CoSi2 (space group Fm-3m), 0.2 at.% excess Si / RPBE + transition-state theory with r2SCAN vibrations (remark: the same calculation in r2SCAN missed its lab check on diffusion in compounds; a lower path may exist) / activation energy for net-transport (not tracer) diffusion of Co at 300 °C 2.30 eV